First-principles data

Q: What does DFT-r2SCAN give for WC-type NbN (uniaxially strained by -1% along [11-20])?
A: The average strain perpendicular to the loading direction is 0.221 %.

Q: What does DFT-HSE06 give for hexagonal perovskite NiBaO3 (uniaxially strained by -3% along [0001])?
A: The average strain perpendicular to the loading direction is 0.467 %.

Task: estimate the DFT-r2SCAN result for SnHgSr [#186] (uniaxially strained by -2% along [0001]).
Answer: average strain perpendicular to the loading direction 0.444 %

Q: What does DFT-r2SCAN give for zircon-type LuPO4 [#141] (uniaxially strained by +3% along [001])?
A: The average strain perpendicular to the loading direction is -0.946 %.